First-principles data

With GGA-PBEsol, we obtain for a Mg monomer on bare AlN(10-10) (remark: the same calculation in r2SCAN+rVV10 missed its lab check on metal adatoms) an adsorption energy referenced to the isolated gas-phase atom (negative if bound) of -1.438 eV. Calculations on a Zn atom (with a share of the trapped electrons; neighbours O at 2.01, 2.02 and 2.04 Å; nearest metal Zn at 2.45 Å; 3.51 Å from the defect) at interstitial H (charge -1; as a hydroxyl; nearest metals Zn at 2.5 Å, Zn at 2.6 Å, Zn at 2.7 Å, Zn at 2.7 Å and Zn at 2.8 Å) in amorphous In-Zn oxide (In:Zn = 1:3) with HSE06 on r2SCAN geometries (remark: such values missed their lab check; a learned potential made the glass; it may ionize in a larger cell; metals trap two of the electrons, and in HSE06 such forms are almost never as stable as charge +1; includes a lasting rearrangement of the glass) yield a QCC C_Q for Zn-67 of 19.0 MHz and an asymmetry parameter η of the electric field gradient tensor of 0.59. Calculations on an O atom (bonded to 2 Ga and 1 Zn; to 2 Ga and 2 Zn without the defect; 2.79 Å from the defect) at an O vacancy holding one H (charge -1; as H on metal; the missing O was bonded to 1 Ga and 2 Zn; nearest metals Ga at 1.7 Å, Zn at 2.0 Å, Zn at 2.3 Å, Zn at 2.8 Å and Ga at 3.6 Å) in amorphous Ga-Zn-O with Ga:Zn = 1:1 with r²SCAN (remark: not checked against measurements; a learned potential made the glass; it may ionize in a larger cell; metals trap two of the electrons; without the cell's charged background, about 0.2 eV higher per unit of positive charge; with the core hole its sign may differ) yield an initial-state contribution to the O 1s binding energy shift from the average over O atoms in the defect-free film of 0.17 eV and a ΔE_B(O 1s, initial state) with respect to the same site in the defect-free cell of -0.35 eV. Calculations on an O atom (neighbours Zn at 1.96 Å (which has 4 O), Zn at 1.97 Å (3 O), Zn at 2.05 Å (4 O), Zn at 2.09 Å (4 O); 2.95 Å from the defect) at an O vacancy (charge 0; the missing O was bonded to 2 Ga and 1 Zn; nearest metals Ga at 1.6 Å, Ga at 1.8 Å, Zn at 2.5 Å, Zn at 3.0 Å and Zn at 3.4 Å) in amorphous Ga-Zn oxide (Ga:Zn = 1:5) with HSE06 ΔSCF on r2SCAN geometries (remark: not checked against measurements; a learned potential made the glass) yield a ΔE_B(O 1s) with respect to the pristine-film O average of 0.17 eV.